Crystal & Symmetry & Case & Theory & Remark & Result \\
\hline
Hf_Si near the o-phase Hf$_{0.5}$Zr$_{0.5}$O$_2$(100)/amorphous SiO$_2$ heterointerface & - & at a depth of 1.2 Å in amorphous SiO$_2$ from interface 2, 4-fold coordinated by O & r²SCAN & one site in one model; a metastable level in HSE06; its rebonding leaves an atom further out short of a bond; involves a charge at which the stack's own anions bond to each other; the same calculation in HSE06 missed its lab check & thermodynamic transition level (+2/+1) with respect to the valence band maximum of orthorhombic Hf$_{0.5}$Zr$_{0.5}$O$_2$ 0.46 eV \\
bilayer of GaSe-type Ga2SSe (S-Ga-Ga-Se from the bottom) on PtSe2 in AbC AbbA stacking & - & stacking sequence read from the bottom up, capital letters denote anions, lattice-matched by strain & HSE06-D3(BJ) on r2SCAN+rVV10 geometries & not checked against measurements & potential step (top vacuum minus bottom vacuum) 328.9 mV \\
Y$_2$Si$_2$O$_7$ (amorphous) & - & reaction Y-O + NH3 → Y-NH2 + H-O of one molecule with one Y-O bond, for one 2.3 Å Y–O linkage taken as typical, its attacked Y having 7 bonds to O and its outgoing O bridging 4 Y at 98°, 105° and 125° to the linkage & rev-vdW-DF2 on r2SCAN+rVV10 geometries & barely checked against measurements; a learned potential made the glass; other bonds change too; probably about 0.2 eV too low, to judge by coupled cluster on molecules; the search is unsure in glasses with a metal; the attacked bond doesn't fully break & energy of the transition state with respect to the separated reactants (free molecule and glass) 2.50 eV; energy barrier relative to the most stable pre-reaction complex at the bond 2.65 eV \\
4H-SiC & P63mc & P on C's site next to Ti on Si's site, 4H polytype, charge +1, on the C site with 4 Si at 1.89 Å and the Si site with 4 C at 1.88 to 1.89 Å, atom: C with 3 Si at 1.85 to 1.88 Å and 1 Ti at 1.98 Å, 2.0 Å from the defect & HSE06 ΔSCF on r2SCAN geometries & such values missed their lab check & ΔE$_B$(C 1s) relative to the same site in the perfect lattice -0.16 eV; C 1s core-level shift with respect to the site-averaged pristine bulk value -0.18 eV \\
hydrogen-covered Al$_{0.5}$Ga$_{0.5}$N(0001) & - & reaction H* + H* → H2(g) (recombinative desorption) at two neighbouring top atoms (Ga-H and Ga-H), top layer 75% H-covered, surface cell of 1.02 nm² & RPBE//r2SCAN+rVV10 & r2SCAN+rVV10 missed its lab check on barriers; one random arrangement of the alloy & activation energy E$_a$ 2.31 eV; E(TS) − E(adsorbed products) 0.44 eV \\
bare Cu(100) slab & - & surface Cu atom (bonded to 8 Cu, and to O of the adsorbate; 0.1 Å above the adsorbate-free surface's top heavy atom; one of 4 alike) beside reacted N2O (split into N2 (on Cu) and O (on Cu)), surface coverage 0.99 nm⁻² & r2SCAN on r2SCAN+rVV10 geometries & other products may be lower & atoms-in-molecules (AIM) charge on Cu in the ground state 0.22 e; Bader charge on core-ionised Cu, counting the hole's positive charge 0.69 e \\
one extra W atom in organosilicate glass (SiCOH) with a 1:1 methyl:Si ratio & - & charge state 0, averaged over the lowest-energy site in each cell & r2SCAN+rVV10 on r2SCAN geometries & not checked against measurements; the glass is a bond-switching model & solution energy with respect to elemental bulk W 4.90 eV; solution energy (atomic W reference) -3.46 eV \\
Ni & Fm-3m & step along [011] on the (100) surface, unreconstructed, one layer high & LDA on rescaled PBEsol geometries & not checked against measurements; fitted to a few narrow terraces & step interaction parameter A (E$_{int}$/L = A/w² for step length L and terrace width w) 65 meV Å \\
iodine-doped In$_2$O$_3$ (Ia-3) containing 9.5×10²⁰ cm⁻³ of substitutional I_O (2.08% of that sublattice) & - & neutral dopants in a periodic supercell, undoped r2SCAN lattice parameters, without SOC & HSE06 on r2SCAN geometries & this method missed its lab check & calculated electron-induced band gap change in the pristine host (jellium model, equal carrier density) -0.108 eV; optical gap widening in a charged cell of the undoped host with as many extra electrons and a uniform positive background 1.134 eV; electron optical mass in the jellium-doped pure host at equal carrier density 0.368 mₑ; unscreened free-carrier plasma energy of the undoped crystal with as many electrons and a uniform neutralising background 1.89 eV \\
TiTaN2 & I41/amd & Mn migration by the vacancy mechanism, an ordered alloy, on N's site, paired with a vacancy of N & optB86b-vdW on r2SCAN geometries & the same calculation in r2SCAN missed its lab check; a lower path may be missing & diffusion activation energy at constant vacancy concentration 1.59 eV \\
single Nb adatom on Ru(0001), with a quarter layer of O in hcp hollows (2×2) & - & including reactions with the surface & r2SCAN+rVV10 & this method missed its lab check; it reacts with the surface, and a lower structure may well be missing; the slab's magnetism may be an artefact & energy gain on adsorption of an isolated atom, E(slab) + E(free atom) − E(adatom/slab) 7.26 eV \\
substitutional Ga at the Σ9 (221)[1$\bar{1}$0] symmetric tilt grain boundary of fcc Al & - & boundary area 0.48 nm² per gallium atom, laterally clamped tension normal to the boundary at 0 K, bicrystal with 80 sites, least width 5.6 Å, boundary spacing 14 Å, clean bicrystal length as gauge length, tension counted positive & RPBE & not fully relaxed & tensile stress at 19.5% strain 5.2 GPa; tensile stress at 21% strain 5.2 GPa \\